Calculated properties

Si5C [P3m1], (11-20) surface, 7.2 Å film; DFT (PBEsol); density of states within about 0.2 eV of the Fermi level 0.207 states/eV per atom
fluorite-type CoSi2; DFT (PBE); density of states within about 0.2 eV of the Fermi level 0.350 states/eV per atom; mean Fermi velocity 7.392 10⁵ m/s
Ir; r2SCAN meta-GGA; density of states within about 0.2 eV of the Fermi level 0.926 states/eV per atom; mean Fermi velocity 7.849 10⁵ m/s
VNbS4 [Cmmm], (010) surface, 12.4 Å film; vdW-DF-cx; density of states within about 0.2 eV of the Fermi level 0.671 states/eV per atom
hexagonal TaSiC2 [P6_3mc]; DFT (PBEsol); density of states within about 0.2 eV of the Fermi level 0.344 states/eV per atom; shear modulus (Hill average) 101.0 GPa; Young's modulus (Hill average) 260.7 GPa; elastic constant C11 393.0 GPa; elastic constant C12 122.2 GPa; elastic constant C13 124.3 GPa
AgAl [R-3m]; r2SCAN meta-GGA; density of states within about 0.2 eV of the Fermi level 0.261 states/eV per atom
2H-Au, (0001) face, 17.0 Å thick film; DFT-LDA; density of states within about 0.2 eV of the Fermi level 0.320 states/eV per atom
ZnAl3C3 [R3m], (11-20) surface, 6.8 Å film; DFT-LDA; density of states within about 0.2 eV of the Fermi level 0.424 states/eV per atom